dielectric-dependent range-separated hybrid r2SCAN run on substitutional W at the S site in a freestanding 2H-WS2 monolayer under a compressive biaxial strain of 2% finished: stable defect charge q (EF = midgap) = 0.00 e, highest stable charge state = 1 e, q_min (stable charge states) = -1 e
r2SCAN+rVV10 run on Se-site Mo in free-standing 2H-WSe2 single layer finished: stable defect charge q (EF = midgap) = 0.00 e